DFT-HSE06 gives a pair made of a H interstitial defect and a H interstitial defect in m-ZrO2 (spin-1/2 center with charge +1 and roughly C1 symmetry) (remark: this charge is never the stable one) an integrated spin density summed over all H sites of 0.01 electrons, an integrated spin density summed over all O sites of 0.29 electrons and an integrated spin density summed over all Zr sites of 0.69 electrons. DFT-r2SCAN gives an O atom (neighbours Ga at 1.84 Å (which has 3 O), Ga at 1.89 Å (4 O), In at 2.14 Å (2 O); 3.08 Å from the defect) at an O vacancy holding one H (charge -1; as H on metal; the missing O was bonded to 1 Ga and 2 Zn; nearest metals Ga at 1.9 Å, Zn at 2.0 Å, Zn at 2.5 Å, Zn at 3.5 Å and Zn at 3.6 Å) in In-Ga-Zn oxide (amorphous, 1:1:4 metal atomic ratio) (remark: not checked against measurements; a learned potential made the glass; metals trap two of the electrons, and in HSE06 such forms are almost never as stable as charge +1; includes a lasting rearrangement of the glass; without the cell's charged background, about 0.2 eV higher per unit of positive charge; with the core hole its sign may differ) an initial-state O 1s binding energy relative to the average for oxygen in the defect-free film of 0.33 eV and an initial-state oxygen 1s core-electron binding energy minus that of the same atom without the defect of 0.44 eV. r2SCAN with semicore states gives an O atom (bonded to 4 In at 2.11 to 2.36 Å) in amorphous form of In2O3 (pristine, quenched model 1) (remark: such values missed their lab check; a learned potential made the glass) a ¹⁷O QCC (C_Q) of 3.23 MHz. LAK on r2SCAN geometries gives a Ga atom (bonded to 5 O; 2.47 Å from the defect) at an O vacancy holding two H (charge +2; as one H on metal and a hydroxyl; the missing O was bonded to 3 In and 1 Zn; nearest metals In at 1.9 Å, In at 2.3 Å, Zn at 2.6 Å, In at 2.8 Å and In at 3.4 Å) in amorphous In-Ga-Zn oxide (In:Ga:Zn = 10:1:1) (remark: such values missed their lab check; a learned potential made the glass) a nuclear quadrupole coupling constant C_Q of ⁷¹Ga of -14.3 MHz.